Computed values

[r²SCAN] monoclinic Y4Mg3Si2 (space group P2/m): total magnetic moment per atom = 0.00 μB per atom
[r²SCAN] hexagonal CsSc4As2Te3 (space group P-6m2): total magnetic moment per atom = 0.00 μB per atom
[optB86b-vdW] ThPa2Te9 (space group Pbcn): total magnetic moment per atom = 0.00 μB per atom
[r²SCAN] rhombohedral Ba2Mg14Pt8Cu21 (space group R-3m): total magnetic moment per atom = 0.00 μB per atom